Computed values

At the HSE06 level, bixbyite Sc2O3 shows a largest eigenvalue of the κl tensor at 300 K (HSE06 + BTE) of 14.25 W m-1 K-1. At the HSE06 level, MgNiO2 (R-3m) (temperature: 300) (remark: without scattering by spins) shows a largest eigenvalue of the κl tensor at 300 K (HSE06 + BTE) of 26.06 W m-1 K-1, an average lattice thermal conductivity without isotope scattering at 300 K from the Boltzmann transport equation using HSE06 of 25.89 W m-1 K-1, an aa component of the lattice thermal conductivity tensor at 300 K (phonon Boltzmann equation, DFT-HSE06) of 26.06 W m-1 K-1, a lattice thermal conductivity along the b axis at 300 K from the Boltzmann transport equation with HSE06 of 26.06 W m-1 K-1 and a c-axis lattice thermal conductivity at 300 K from the Boltzmann transport equation with HSE06 of 21.52 W m-1 K-1.